At the DFT-r2SCAN level, tetragonal AlHfSc₆ in P4/mmm shows a ρλ product along the least favorable axis of 31.3 ×10⁻¹⁶ Ω m².
At the DFT-r2SCAN level, orthorhombic Pd₆Pr₃Sb₅ in Pmmn shows a ρλ product along the least favorable axis of 36.9 ×10⁻¹⁶ Ω m².
At the DFT-r2SCAN level, tetragonal Al₂AgSc in P4/mmm shows a ρλ product along the least favorable axis of 11.4 ×10⁻¹⁶ Ω m².
At the DFT-r2SCAN level, hexagonal GaSrSi in P-6m2 shows a ρλ product along the least favorable axis of 35.8 ×10⁻¹⁶ Ω m².
According to DFT-r2SCAN, monoclinic GaMg₁₂Ca₁₆ in Cm has a ρλ product along the least favorable axis of 37.2 ×10⁻¹⁶ Ω m².
According to DFT-r2SCAN, monoclinic Sn₃AgLa₃ in C2/m has a ρλ product along the least favorable axis of 72.7 ×10⁻¹⁶ Ω m².
At the DFT-r2SCAN level, triclinic Ga₁₃Ir₂ in P-1 shows a ρλ product along the least favorable axis of 47.6 ×10⁻¹⁶ Ω m².
At the DFT-r2SCAN level, orthorhombic PdNi₂Fe₃ in Cmmm shows a ρλ product along the least favorable axis of 9.00 ×10⁻¹⁶ Ω m² and a transport spin polarization Pt of 49 %.
According to DFT-r2SCAN, ZrNb5C4 in C2/m has a ρλ product along the least favorable axis of 28.9 ×10⁻¹⁶ Ω m².
At the r²SCAN+rVV10 level, monoclinic La₆P₅ in C2/m shows a ρλ product along the least favorable axis of 37.3 ×10⁻¹⁶ Ω m² and a transport spin polarization Pt of 3 %.
According to DFT-r2SCAN, monoclinic Zn₂Ru₂La₂C in C2/m has a ρλ product along the least favorable axis of 28.3 ×10⁻¹⁶ Ω m².
According to DFT-r2SCAN, monoclinic Bi₂GaAu₂ in C2/m has a ρλ product along the least favorable axis of 20.4 ×10⁻¹⁶ Ω m².